## ordered Ga0.6Al0.4As0.6Sb0.4 (I-4m2), (100) face, film thickness 8.4 Å
PBE results
average nearest-neighbor distance ⟨dNN⟩: 2.520 Å
distance between the top and bottom atomic planes of the slab: 7.283 Å
smallest interatomic separation: 2.458 Å

## PdSeS (Pca21)
rev-vdW-DF2 results
remark: doubtful
polycrystalline shear modulus in the Voigt-Reuss-Hill approximation: 22.26 GPa
E_VRH: 57.52 GPa
ν (Hill average): 0.292

## ordered CdSe0.5Te0.5 (P-4m2), point defect Te_{Se}^{0}, 32-site supercell, all Δμ = 0 relative to the elemental phases
LDA results
remark: doubtful: it includes the strain energy of another functional's geometry
defect formation enthalpy ΔHf: 0.2 eV

## PbTiO3 (I4/mcm)
PBEsol results
highest zone-center phonon frequency of the computed cell: 788.7 cm⁻¹

## ordered Sc0.5Al0.5N (R-3m), (10-10) face, film thickness 5.3 Å
PET-MAD-S 1.6 (machine-learned potential) results
specific surface energy: 2.8 J/m2

## NaCo5O3F5 (Cm), point defect H_{i}^{0}, periodic cell with 28 atoms
PBE results
remark: not the ground state
computed ε(lowest unoccupied) − ε(highest occupied): 0.000 eV

## ZrSiC2 (P3m1)
PBE results
computed widest band gap in the vicinity of the Fermi level: 0.794 eV
computed ε(lowest unoccupied) − ε(highest occupied): 0.794 eV

## aurostibite (AuSb2), point defect As_{Sb}, on 1 of 16 sublattice sites
PBEsol results
density of electronic states g(E) within roughly 0.4 eV on either side of the Fermi level: 0.403 states/eV per atom

## NbWMo2Se8 (P3m1), point defect Al_{Mo} (site 2 of 2), 16.7% Al-doped
PBE+D3(BJ) results
density of electronic states g(E) within roughly 0.4 eV on either side of the Fermi level: 0.407 states/eV per atom

## MgSiO3 (C2/m), (100) face, film thickness 18.8 Å
HSE06@PBE results
ionization potential: 9.1 eV

## In2Si2O7 (C2/m), (110) surface, 10.5 Å film
HSE06@PBE results
ionization potential: 8.7 eV

## CoCu2Ti (P4mm), (110) face, film thickness 4.3 Å
PBEsol results
specific surface energy: 1.8 J/m2

## ordered Si0.5Ge0.375Sn0.125 (P3m1), point defect Ge_{Si}^{0} (next to 4 Ge), periodic cell with 32 atoms
PBEsol results
mean radial shift ⟨Δr⟩ of the defect's first neighbours (negative if inward): 0.036 Å
maximum displacement of a host atom from its unrelaxed position: 0.046 Å

## SiGe3O8 (C2)
PBEsol results
enthalpy of mixing ΔH_mix from the P41212 end members SiO2 and GeO2: 7.594 meV per atom

## TiCrSb2 (P-3m1), (11-20) face, film thickness 6.1 Å
PET-OMat-S (machine-learned potential) results
specific surface energy: 1.1 J/m2

## pyrochlore Y2Ge2O7 (Fd-3m), Ga substituting for Ge, 1 in 8
PBE results
ΔE_sub: 1.6 eV

## ordered Hf0.5Zr0.25Ti0.25O2 (Pm), point defect V_{O}^{0} (next to 1 Hf and 2 Zr), 24-site supercell, all Δμ = 0 relative to the elemental phases
RPBE results
remark: doubtful: it includes the strain energy of another functional's geometry
defect formation enthalpy ΔHf: 5.2 eV

## CsCl-type LiAg
r²SCAN results
computed bandgap: 0.0 eV

## K2MgCl4 (I4/mmm), (100) face, film thickness 4.9 Å
PBEsol results
specific surface energy: 0.2 J/m2

## InTe (R3m), sheet, 2L
PBE+D3(BJ) results
cleavage energy Ecl: 0.3 J/m2

## Au3CuSn4 (C2/m), (100) face, film thickness 10.8 Å
r²SCAN results
remark: doubtful
density of electronic states g(E) within roughly 0.2 eV on either side of the Fermi level: 0.423 states/eV per atom

## TiSnSe4 (P2/m), As substituting for Se (next to 1 Sn and 2 Ti), 1 in 16
PBE+D3(BJ) results
density of electronic states g(E) within roughly 0.4 eV on either side of the Fermi level: 0.321 states/eV per atom

## Mg3CdZn2S6 (C2)
PBEsol results
density: 3.239 g/cc
average nearest-neighbor distance ⟨dNN⟩: 2.395 Å
lattice parameter along the a axis: 5.558 Å
cell parameter along the b axis: 16.87 Å
c-axis length: 5.558 Å
conventional unit cell angle β: 90.02 °

## HgMnO3 (Pm-3m), neutral Mn vacancy, 40-atom cell
PBE results
net magnetic moment of the simulation cell (spin only): 17.26 μ_B
largest on-site spin moment: 2.462 μ_B

## Fe2PCl, sheet
LDA results
density of electronic states g(E) within roughly 0.4 eV on either side of the Fermi level: 0.888 states/eV per atom
spin polarisation of the electronic states near the Fermi level: -13.91 %

## Rb2PdHgI6 (I4/mmm)
PBE results
cell volume per atom: 44 Å^3/atom

## GaGe8Si3 (P1), middle dopant pair
optB86b-vdW results
remark: doubtful: it includes the strain energy of another functional's geometry
E_int of the pair (< 0 for attraction): 0.024 eV

## ordered In0.5Ga0.5Sb (P3m1)
PET-OMat-S (machine-learned potential) results
bulk modulus B: 39 GPa

## TiCo2NiSi5 (Imm2), point defect V_{Ti}^{0}, periodic cell with 36 atoms
PBEsol results
density of electronic states g(E) within roughly 0.4 eV on either side of the Fermi level: 0.437 states/eV per atom

## Cs2TeBr3Cl3 (Fmm2)
PBEsol results
cell volume per atom: 34 Å^3/atom

## Ba2TiPbO6 (P4mm)
PBE results
remark: doubtful
hole conductivity effective mass (directional harmonic mean): 1.254 m_0

## Zr4C3N (R-3m)
r²SCAN results
density of electronic states g(E) within roughly 0.4 eV on either side of the Fermi level: 0.159 states/eV per atom